Si5C3 [No. 6] (under 3 GPa pressure) was studied in DFT-PBEsol, where its DOS within ~0.2 eV of E_F equals 0.226 states/eV per atom.

Within DFT (LDA), NbWSi2 [No. 166] is found to have a DOS within ~0.2 eV of E_F of 0.760 states/eV per atom and a ⟨v_F⟩ of 4.676 10⁵ m/s.

Sn2ZnNi [No. 164] (-0.5% (11-20) biaxial strain) was studied in DFT-PBEsol, where its DOS within ~0.2 eV of E_F equals 0.381 states/eV per atom, its ⟨v_F⟩ equals 8.985 10⁵ m/s, its energy relative to the unstrained structure equals 0.423 meV per atom and its average in-plane normal stress (+ tensile, − compressive) equals -0.699 GPa.

Within DFT (LDA), SnIn3 [No. 65] (-0.75% (010) biaxial strain) is found to have a DOS within ~0.2 eV of E_F of 0.420 states/eV per atom, a ⟨v_F⟩ of 10.43 10⁵ m/s and an average in-plane normal stress (+ tensile, − compressive) of -0.699 GPa.